## Zr$_3$Ti$_4$N$_7$ in C2/m, monoclinic
PET-OMAD-S (machine-learned potential) results
remark: without LO-TO splitting
highest-frequency Γ mode without LO–TO splitting: 624 1/cm